Calculated properties

According to r²SCAN+rVV10, SnTiTe4 (P2/m) has an average Sn-site bond length (6 nearest neighbors) of 2.958 angstrom.

According to r²SCAN+D3(BJ), monoclinic VSnSe3Te (Pm) has an average Sn-site bond length (6 nearest neighbors) of 2.791 angstrom.

At the PBEsol level, monoclinic Sn5Se5S (Cm) shows an average Sn-site bond length (6 nearest neighbors) of 2.884 angstrom.

At the r²SCAN level, monoclinic Sn3SeSTe (C2/c) shows an average Sn-site bond length (6 nearest neighbors) of 3.041 angstrom.

According to PBEsol, monoclinic Sn2Se3 (tin sesquiselenide) (C2/c) has an average Sn-site bond length (6 nearest neighbors) of 3.029 angstrom.

At the r²SCAN+D3(BJ) level, monoclinic Hf2SnTe6 (C2/m) shows an average Sn-site bond length (6 nearest neighbors) of 2.960 angstrom.

At the r²SCAN level, monoclinic Sn7Se6Te (C2/m) shows an average Sn-site bond length (6 nearest neighbors) of 3.037 angstrom.

According to r²SCAN+D3(BJ), WSnS4 (Cm) has an average Sn-site bond length (6 nearest neighbors) of 2.649 angstrom.

At the PBEsol level, monoclinic Sn7S5Se2 (C2/m) shows an average Sn-site bond length (6 nearest neighbors) of 2.902 angstrom.

According to PBEsol, monoclinic SnTa2Se4 (C2/m) has an average Sn-site bond length (6 nearest neighbors) of 2.984 angstrom.

At the r²SCAN level, monoclinic Tl2Cu2SnSe4 (C2/m) shows an average Sn-site bond length (6 nearest neighbors) of 2.776 angstrom.

According to HSE06, monoclinic Ge2ZrSnO6 (Pm) has an average Sn-site bond length (6 nearest neighbors) of 2.086 angstrom.

According to r²SCAN+D3(BJ), monoclinic ZrSnSe4 (P2/m) has an average Sn-site bond length (6 nearest neighbors) of 2.719 angstrom.